We ran r²SCAN with HSE06 band edges on Cu vacancy in chalcopyrite CuGaS2 (I-42d) and found that its (0/−) charge transition level above the VBM is 0.09 eV and its (0/−) charge transition level below the CBM is 2.05 eV. When the (11-1) surface of MnTaO4 (P2/c) (ending in O over O, O and MnTa) is calculated with r²SCAN+U, the magnetic moment within the atomic spheres of the uppermost Mn atoms is 3.28 Bohr magnetons.